Simulation summary

[r2SCAN meta-GGA] IrTbSi(1 0 0) surface (space group Pnma, No. 62), outermost layer 2 Tb, subsurface Ir: work function Φ = 3.1 eV
[HSE06 hybrid DFT] β-gallia, Mg-Sn pair (Mg_Ga–Sn_Ga): donor level (1+/0) above Ev = 0.49 eV, donor level (1+/0) below Ec = 3.69 eV
[r²SCAN with HSE06 band edges] BaSi7N10 (space group Pc, No. 7), H interstitial defect, at the defect's most favorable μ limit: defect formation energy of the +1 charge state for EF at the valence band edge = -1.49 eV, defect formation energy of the -1 charge state for EF at the valence band edge = 4.68 eV
[r²SCAN with HSE06 band edges] palladium(II) selenide (PdSe) (space group P4_2/mbc, No. 135), P at the Se position, Wyckoff position 8g (0.4, 0.9, 0.25) (remark: further charges may be stable): number of unpaired electrons in the 0 charge state = 1, number of unpaired electrons in the -1 charge state = 0.00
[r2SCAN meta-GGA] GdV2Al20 (space group Fd-3m), (111) surface, ending in half a plane of Gd over 3 Al: mean surface excess energy per unit area = 1.10 J m⁻², average tensile surface stress (τ11 + τ22)/2 = 2.4 N/m
[CCSD(T) embedded in RPA+] BAs, Pd migration by the interstitial mechanism, zinc-blende, charge 0 (remark: The region's orbitals weren't clearly set apart from the rest in both structures, so the two regions may not be alike; this method missed its lab check): 3D migration barrier = 0.94 eV
[r2SCAN meta-GGA] Pd3As(1 1 0) surface (space group I-4, No. 82), outermost layer 2 Pd, subsurface PdAs: displacement of surface palladium atoms away from the middle of the slab = -0.21 Å
[r2SCAN meta-GGA] In2Rh3S2 shandite: Rh–S nearest-neighbor distance = 2.29 Å, Rh–In nearest-neighbor distance = 2.79 Å